B diffusion along the Σ7 (21-30)[0001] symmetric tilt grain boundary in hcp Ru by DFT (r2SCAN) (remark: this method missed its lab check) → segregation energy relative to the most stable site in bulk Ru (negative = favourable) -1.95 eV